Crystal; System; Functional; Remark; Passivation reaction energy (negative if exothermic) exchanging atoms with N2 molecules and Si (Fermi level at mid-gap of 4H-SiC) [eV]
Si dangling bond (backed by three C) with N in place of the Si near the interface of nitrided SiO2 on the polar faces of 4H-SiC; depth 0.7 Å into 4H-SiC measured from interface 1, the (0001) Si face of 4H-SiC facing nitrided SiO2; HSE06; "one site in one model; not checked against measurements"; 3.22